Crystal  Case  Method  ⁷⁵As nuclear quadrupole coupling constant [MHz]  Site spin magnetisation (Voronoi-cell integration) [electrons]
gallium monoarsenide (GaAs)  Cr-on-Ga substitution, charge -1, spin 2, about Cs symmetry, nucleus: As with 3 Ga at 2.41 to 2.44 Å and 1 Cr at 2.48 Å, 2.48 Å from the atom with the most spin  PBEsol on HSE06 geometries  -64.7  -0.042